Calculated properties

Task: estimate the harmonic transition-state theory on rev-vdW-DF2 result for the elementary step RuOF4* → RuF4* + O* on C2H5-covered Ru(0001) with 4.9 preadsorbed C2H5 per nm² (cell cross-section 1.02 nm^2) (remark: this method missed its lab check on clean surfaces' barriers; the layer has a lower arrangement that the search missed; the saddle has no imaginary mode on a rigid slab; the search may have missed a lower arrangement of the layer; may be too fast, as any rise to the separated fragments isn't counted).
Answer: log10 kf(200 °C) in s⁻¹ 10.2, log10 kf(300 °C) in s⁻¹ 10.7 and log10 kf(400 °C) in s⁻¹ 11.0

Task: estimate the transition-state theory on r²SCAN+rVV10 result for the reaction O-ZrCl3* + H2O → O-ZrCl2(OH)* + HCl (co-reactant's ligand exchange; following O-H* + ZrCl4 → O-ZrCl3* + HCl; the grafted Zr is bonded to one O and two OH of the surface) on hydroxyl-covered (0001) face of hexagonal La2O3 with an areal density of 10.0 OH nm⁻² (periodic surface cell, 1.20 nm²) (remark: this method missed its lab check on barriers; the barrier may be largely the molecule's release from another site; the products lie above the transition state).
Answer: log10(rate/s⁻¹) per free site from the gas at 1 Torr, 200 °C 2.2, log10(rate/s⁻¹) per free site from the gas at 1 Torr, 300 °C 2.4, log10(rate/s⁻¹) per free site from the gas at 1 Torr, 400 °C 2.6, log₁₀ of the first-order rate constant for reaction from the adsorbed state, in s⁻¹, at 100 °C 0.5, log₁₀ of the first-order rate constant for reaction from the adsorbed state, in s⁻¹, at 200 °C 3.3 and log₁₀ of the first-order rate constant for reaction from the adsorbed state, in s⁻¹, at 300 °C 5.2

Task: estimate the one-shot HSE06 on r²SCAN+rVV10 orbitals and geometries result for an unsupported 6-cation-layer (001) slab cleaved from ferroelectric o-ZrO2 (Pca21) (polar axis ∥ c, O→N substitution on the (+) face and H⁺ added on the (−) face, 1 each per cell (27 Å²)) (remark: not checked against measurements; rough, as the bare film leaves this phase).
Answer: formation energy per surface charge pair from the bare film and NH3, with H2O as byproduct (negative values are favorable) 2.923 eV

Q: What does PBEsol ΔSCF on r²SCAN+rVV10 geometries give for a Cl atom (bonded to W, and to Al of the surface; Cl-W 2.73 Å, Cl-surface Al 2.26 Å; one of 2 alike) of intact adsorbed WCl6 on clean NiAl(110) slab (at a coverage of 1.08/nm²) (remark: not checked against measurements; partly dissociated, with a bond stretched by over 18%; may be in another magnetic state; at best metastable, as a reacted form is lower)?
A: The Cl 2p3/2 BE shift (after adding the work function of the surface without adsorbates, reference: Cl attached to W in WCl6 vapor) is -2.50 eV.

Q: What does HISS give for aluminum-site rhenium in alpha-aluminum(III) oxide (spin magnetic moments of 3 and 2 μB in charge states +1 and 0, respectively) (remark: such values missed their lab check)?
A: The vertical transition energy for radiative electron capture, initial charge state +1 is 2.99 eV, the vertical photoionization energy for electron emission from charge state 0 is 5.25 eV, the vertical PL energy, valence band hole captured by the defect at q = 0 is 4.19 eV and the optical ionization energy (vertical) for hole detrapping from charge +1 is 6.46 eV.

Task: estimate the RPBE//r²SCAN+rVV10 result for initially bare Nb(110), after adsorbing 19.6 O per nm² (0.92 nm² cell) (remark: a rebuilt layer, which a real surface needn't reach; r2SCAN+rVV10 missed its lab check on level shifts).
Answer: electron work function 4.23 eV and work function change relative to the unmodified surface -0.16 eV

Task: estimate the HSE result for interstitial hydrogen near the interface between amorphous La2O3 and the underlying amorphous SiO2 (1.6 Å from interface 1 in a-La2O3, coordinated by 1 La and 1 O in the +1 charge state and by 3 La in the -1 charge state) (remark: one site in one model; its depth differs with its charge).
Answer: total spin moment in charge state +1 0.00 μB, shortest bond distance from the H atom, to a neighbouring O, charge state +1 0.977 angstrom and atomic charge of H in the intrinsic atomic orbital basis, charge state +1 0.35 e

Task: estimate the PBEsol on HSE06 geometries result for gallium-site cadmium next to gallium-site cadmium in wurtzite gallium mononitride (P6_3mc, #186) (charge +1, spin 3/2, about C1 symmetry, nucleus: Ga with 4 N at 1.94 to 1.95 Å, 3.85 Å from the atom with the most spin, mean of 2 alike) (remark: the isotropic part lacks core polarization).
Answer: A_iso(⁶⁹Ga) -14.9 MHz and dipolar hyperfine coupling T(⁶⁹Ga) (A∥ = A_iso + 2T) 0.35 MHz

Task: estimate the r²SCAN on r²SCAN+rVV10 geometries result for an O atom (in O2; bonded to O, and to As of the surface) of reacted O3 (split into O2 (on As and Ga) and O (on As and Ga)) on clean In0.5Ga0.5As(110) slab (at a coverage of 0.69/nm²) (remark: the alloy is an ordered stand-in; other products may be lower; less sure, as electrons probably drifted into a level that the hole pulls down).
Answer: Bader charge of O with the core hole (hole charge included) -0.39 e and adsorbate Bader electron gain in the core-hole state (overstates charge transfer) 0.66

Task: estimate the RPBE//rev-vdW-DF2 result for H2O2 adsorbed on Rh(111) precovered with 11.9 O per nm² (1.01 nm² cell) (remark: the same calculation in rev-vdW-DF2 missed its lab check on clean surfaces; an adsorbed state may be short-lived).
Answer: change in E_ads with respect to the pristine surface (positive = less strongly bound) 0.03 eV

Q: What does LDA on rescaled PBEsol geometries give for the close-packed B-type step (triangular microfacet) on the Ti-terminated (111) surface of titanium(III) nitride (TiN) (Fm-3m, #225) (unreconstructed single-layer step, (221) vicinal, 8.6 Å terraces, lowest-energy PBEsol edge termination at midway chemical potentials, least-coordinated atom Ti with 3 neighbours, 0.67 excess N atoms per period relative to bulk and terraces) (remark: such dipoles came out smaller than the few measured ones)?
A: The step dipole per period along the edge (positive values lower the work function) is 0.379 D.

Q: What does r²SCAN+rVV10 give for the reaction Si-C + CH3OH → Si-OCH3 + H-C of one molecule with one Si-C bond in a-SiC:H with 42 at.% H (modeled as Si40C44H60) (at one 1.89 Å Si–C bond chosen for a low-energy product, with the attacked Si bonded to 4 C and the leaving C bonded to 1 H and 3 Si at 84°, 113° and 116° to the bond) (remark: the glass is a bond-switching model)?
A: The ΔE_ZPE (free gas + empty glass → pre-reactive complex) is 0.08 eV, the zero-point energy correction to the transition-state energy relative to the free gas and the empty glass is 0.04 eV and the ΔZPE of reaction (vs. free molecule + bare glass) is 0.09 eV.

Task: estimate the TASK on r²SCAN geometries result for InN:Ge (P6₃mc) with [Ge] = 4.5×10²⁰ cm⁻³ (1.39% of In sites) (periodic neutral impurities, r2SCAN lattice of the undoped host, spin-orbit coupling neglected) (remark: the same calculation in HSE06 missed its lab check).
Answer: εF − εv 1.735 eV, doping-induced increase in optical bandgap 1.256 eV, optical (conductivity) effective mass of electrons 0.308 m_0 and bare plasma frequency ωp 1.41 eV

Task: estimate the r²SCAN+rVV10//rev-vdW-DF2 result for SiI3CH2CHCH2* → SiI2CH2CHCH2* + I* on the Ni/Si-terminated NiSi(010) surface (lattice parameters b < a < c) (remark: not checked against measurements).
Answer: reaction energy E_rxn, non-interacting separate adsorbates -1.87 eV

Q: What does PBE0-D3(BJ) on r²SCAN+rVV10 geometries give for the reaction Si-Si + HCl → Si-Cl + H-Si of one molecule with one Si-Si bond in hydrogenated amorphous Si network (H12Si108) in which 10% of the atoms are H (representative 2.29 Å Si–Si bond, attacked Si with 1 H + 3 Si neighbours, leaving Si with 4 Si at 103°, 113°, 123° to the bond) (remark: barely checked against measurements; a learned potential made the glass; probably about 0.2 eV too low, to judge by coupled cluster on molecules; the attacked bond doesn't fully break)?
A: The ΔE‡ relative to the molecule's lowest minimum beside the bond is 0.29 eV.

Task: estimate the DD-PBE0 on r²SCAN geometries result for an Co atom inserted into amorphous In2O3 (charge state -1, EF at midgap, averaged over the lowest-energy site of each cell) (remark: not checked against measurements; a learned potential made the glass; charge or spin leaves the guest in some cells; an electronic state is unsure).
Answer: incorporation energy relative to an isolated Co atom -2.48 eV